Simulation summary

Calculations on the 197Au Mössbauer spectrum of AuOF (R3̄) with r²SCAN yield a quadrupole splitting ΔE_Q of Au of 0.59 mm/s, an electric field gradient (EFG) V_zz at gold nuclei of 5.35 ×10²¹ V/m² and an asymmetry parameter of the electric field gradient at Au of 0.46.
Calculations on YFe₂GeP (I4mm) with r²SCAN yield a 44 component of the elastic stiffness tensor in Voigt notation of 55.0 GPa.
Calculations on Mg3Pd4In (I4/mmm) with r²SCAN yield a lowest plasmon energy of 13.86 eV.
With r²SCAN, we obtain for a neutral vacant In site (Va_In) in Y₂Pd₂In (P4/mbm) (In-rich limit) (remark: ends as Pd on In's site beside a vacancy of Pd) a formation enthalpy of 2.04 eV.
With r2SCAN with spin–orbit coupling, we obtain for HfFeB₄ (Cmmm) a μ_orb of Fe (spins ∥ [−0.11 1 0]) of 0.034 Bohr magnetons.
Calculations on Ba₃IrZn₂ (Pnma) with r²SCAN yield an electric field gradient (EFG) V_zz at iridium nuclei of 15.2 ×10²¹ V/m², an asymmetry parameter of the electric field gradient at Ir of 0.08, an Ir quadrupolar coupling magnitude of 299 MHz and a max. NQR freq. (Ir) of 150 MHz.
Calculations on Ba2InGa (P4/mmm) with r²SCAN yield an In quadrupolar coupling magnitude of 2.62 MHz and a max. NQR freq. (In) of 0.437 MHz.
With r2SCAN+rVV10, we obtain for BaSr2Ga2 (Cmc21) a ρλ along the worst axis of 268 ×10⁻¹⁶ Ω m².